Crystal; Space group; Functional; Remark; Formation energy per atom [eV/atom]
GaZr₆Si; P6̄m2; PBEsol; -; -0.39
MoSnS₃Te; P3m1; revTPSS; doubtful: it includes the strain energy of another functional's geometry; -0.33
Na₂K₂SeTe; P4mm; r2SCAN; -; -1.25
Au₃V₂Nb; P4/mmm; OFR2; doubtful: it includes the strain energy of another functional's geometry; 0.00
Al₃PdZr₂; R3̄m; PBEsol; -; -0.71
SnAuPd; I4mm; HSE06; -; -0.37
VAlSr₂O₆; Fm3̄m; AM05; -; -3.06
SrBa₂SiCl₂; Immm; rVV10; -; -1.57